Simulation summary

When gaseous SnMe2(OMe)2 (name: dimethoxodimethyltin) is calculated with binary-encounter-Bethe (BEB) theory on G0W0 levels//ωB97X-D3(BJ) (remark: not checked against measurements), the Maxwellian-averaged ionization rate coefficient at an electron temperature of 2 eV is 4.1e-16 m³/s, the Maxwellian-averaged ionization rate coefficient at an electron temperature of 3 eV is 3.6e-15 m³/s, the Maxwellian-averaged ionization rate coefficient at an electron temperature of 5 eV is 2.5e-14 m³/s and the Maxwellian-averaged ionization rate coefficient at an electron temperature of 10 eV is 1.3e-13 m³/s.

When gaseous MoO2HCl (name: chlorohydridodioxomolybdenum) is calculated with binary-encounter-Bethe (BEB) theory on G0W0 levels//ωB97X-D3(BJ) (remark: not checked against measurements), the Maxwellian-averaged ionization rate coefficient at an electron temperature of 2 eV is 1.1e-16 m³/s, the Maxwellian-averaged ionization rate coefficient at an electron temperature of 3 eV is 1.3e-15 m³/s, the Maxwellian-averaged ionization rate coefficient at an electron temperature of 5 eV is 1.1e-14 m³/s and the Maxwellian-averaged ionization rate coefficient at an electron temperature of 10 eV is 6.5e-14 m³/s.

We ran binary-encounter-Bethe (BEB) theory on G0W0 levels//ωB97X-D3(BJ) on gaseous YCl3(AsH3) (name: (arsine)trichloroyttrium) (remark: not checked against measurements) and found that its Maxwellian-averaged ionization rate coefficient at an electron temperature of 2 eV is 4.7e-16 m³/s, its Maxwellian-averaged ionization rate coefficient at an electron temperature of 3 eV is 4.3e-15 m³/s, its Maxwellian-averaged ionization rate coefficient at an electron temperature of 5 eV is 3e-14 m³/s and its Maxwellian-averaged ionization rate coefficient at an electron temperature of 10 eV is 1.5e-13 m³/s.

When gaseous Co(allyl) (name: (allyl)cobalt) is calculated with binary-encounter-Bethe (BEB) theory on G0W0 levels//ωB97X-D3(BJ) (remark: not checked against measurements), the Maxwellian-averaged ionization rate coefficient at an electron temperature of 2 eV is 1.1e-15 m³/s, the Maxwellian-averaged ionization rate coefficient at an electron temperature of 3 eV is 5.6e-15 m³/s, the Maxwellian-averaged ionization rate coefficient at an electron temperature of 5 eV is 2.6e-14 m³/s and the Maxwellian-averaged ionization rate coefficient at an electron temperature of 10 eV is 1.1e-13 m³/s.

When gaseous CF3OCF=CF2 (name: perfluoro(methyl vinyl ether)) is calculated with binary-encounter-Bethe (BEB) theory on G0W0 levels//ωB97X-D3(BJ) (remark: not checked against measurements), the Maxwellian-averaged ionization rate coefficient at an electron temperature of 2 eV is 6.4e-17 m³/s, the Maxwellian-averaged ionization rate coefficient at an electron temperature of 3 eV is 7e-16 m³/s, the Maxwellian-averaged ionization rate coefficient at an electron temperature of 5 eV is 6.6e-15 m³/s and the Maxwellian-averaged ionization rate coefficient at an electron temperature of 10 eV is 5.1e-14 m³/s.

When gaseous TaClBr (name: bromochlorotantalum) is calculated with binary-encounter-Bethe (BEB) theory on G0W0 levels//ωB97X-D3(BJ) (remark: not checked against measurements; a ground state's spin is unsure), the Maxwellian-averaged ionization rate coefficient at an electron temperature of 2 eV is 7.5e-16 m³/s, the Maxwellian-averaged ionization rate coefficient at an electron temperature of 3 eV is 4.9e-15 m³/s, the Maxwellian-averaged ionization rate coefficient at an electron temperature of 5 eV is 2.7e-14 m³/s and the Maxwellian-averaged ionization rate coefficient at an electron temperature of 10 eV is 1.2e-13 m³/s.

We ran binary-encounter-Bethe (BEB) theory on G0W0 levels//ωB97X-D3(BJ) on gaseous CuCl(NMe3) (name: chloro(trimethylamine)copper) (remark: not checked against measurements) and found that its Maxwellian-averaged ionization rate coefficient at an electron temperature of 2 eV is 5.2e-16 m³/s, its Maxwellian-averaged ionization rate coefficient at an electron temperature of 3 eV is 3.7e-15 m³/s, its Maxwellian-averaged ionization rate coefficient at an electron temperature of 5 eV is 2.2e-14 m³/s and its Maxwellian-averaged ionization rate coefficient at an electron temperature of 10 eV is 1.1e-13 m³/s.

When gaseous Hf(allyl)(NMe2)3 (name: (allyl)tris(dimethylamido)hafnium) is calculated with binary-encounter-Bethe (BEB) theory on G0W0 levels//ωB97X-D3(BJ) (remark: not checked against measurements), the Maxwellian-averaged ionization rate coefficient at an electron temperature of 2 eV is 2e-15 m³/s, the Maxwellian-averaged ionization rate coefficient at an electron temperature of 3 eV is 1.2e-14 m³/s, the Maxwellian-averaged ionization rate coefficient at an electron temperature of 5 eV is 6.5e-14 m³/s and the Maxwellian-averaged ionization rate coefficient at an electron temperature of 10 eV is 3e-13 m³/s.

When gaseous CFCl2I (name: dichlorofluoroiodomethane) is calculated with binary-encounter-Bethe (BEB) theory on G0W0 levels//ωB97X-D3(BJ) (remark: not checked against measurements), the Maxwellian-averaged ionization rate coefficient at an electron temperature of 2 eV is 3.7e-16 m³/s, the Maxwellian-averaged ionization rate coefficient at an electron temperature of 3 eV is 3.1e-15 m³/s, the Maxwellian-averaged ionization rate coefficient at an electron temperature of 5 eV is 2e-14 m³/s and the Maxwellian-averaged ionization rate coefficient at an electron temperature of 10 eV is 1e-13 m³/s.

We ran binary-encounter-Bethe (BEB) theory on G0W0 levels//ωB97X-D3(BJ) on gaseous TiF4(SMe2) (name: (dimethyl sulfide)tetrafluorotitanium) (remark: not checked against measurements) and found that its Maxwellian-averaged ionization rate coefficient at an electron temperature of 2 eV is 1.7e-16 m³/s, its Maxwellian-averaged ionization rate coefficient at an electron temperature of 3 eV is 1.8e-15 m³/s, its Maxwellian-averaged ionization rate coefficient at an electron temperature of 5 eV is 1.5e-14 m³/s and its Maxwellian-averaged ionization rate coefficient at an electron temperature of 10 eV is 9.4e-14 m³/s.

We ran binary-encounter-Bethe (BEB) theory on Hartree-Fock orbitals with an ωB97M-V threshold on gaseous LaH(tBu)2 (name: bis(tert-butyl)hydridolanthanum) (remark: not checked against measurements) and found that its Maxwellian-averaged ionization rate coefficient at an electron temperature of 2 eV is 1.9e-15 m³/s, its Maxwellian-averaged ionization rate coefficient at an electron temperature of 3 eV is 1e-14 m³/s, its Maxwellian-averaged ionization rate coefficient at an electron temperature of 5 eV is 4.9e-14 m³/s and its Maxwellian-averaged ionization rate coefficient at an electron temperature of 10 eV is 2.2e-13 m³/s.

We ran binary-encounter-Bethe (BEB) theory on G0W0 levels//ωB97X-D3(BJ) on gaseous LiI (name: lithium iodide) (remark: not checked against measurements) and found that its Maxwellian-averaged ionization rate coefficient at an electron temperature of 2 eV is 1.2e-15 m³/s, its Maxwellian-averaged ionization rate coefficient at an electron temperature of 3 eV is 6.8e-15 m³/s, its Maxwellian-averaged ionization rate coefficient at an electron temperature of 5 eV is 3e-14 m³/s and its Maxwellian-averaged ionization rate coefficient at an electron temperature of 10 eV is 1e-13 m³/s.